Density: calculated and measured

tunisite (NaCa2Al4(CO3)4(OH)8Cl). Experiment gives 2.51 g/cm³ (tunisite). Calculations give 2.55 g/cm³ with r2SCAN+rVV10.

ilmenite-type MgSiO3. Experiment gives 3.81 g/cm³ (ilmenite type, from unit cell), 3.8 g/cm³ (ilmenite, 298 K), 3.82 g/cm³ (ilmenite, single crystal) and 3.795 g/cm³ (ilmenite structure, 298 K). Calculations give 3.82 g/cm³ with hybrid DFT (HSE06), 3.81 g/cm³ with DFT (r2SCAN), 3.882 g/cm³ with DFT (LDA), 3.853 g/cm³ with r2SCAN+D3(BJ), 3.679 g/cm³ with DFT-PBE, 3.81 g/cm³ with r2SCAN+U, 3.773 g/cm³ with DFT-PBEsol and 3.89 g/cm³ with r2SCAN0.

NbF5 (C2/m). Experiment gives 3.54 g/cm³ (monoclinic, single crystal). Calculations give 3.91 g/cm³ with r2SCAN+rVV10.

CeCl3·7H2O (P-1). In the lab it is 2.244 g/cm³ (X-ray density) and 2.25 g/cm³. Calculations give 2.37 g/cm³ with r2SCAN+rVV10.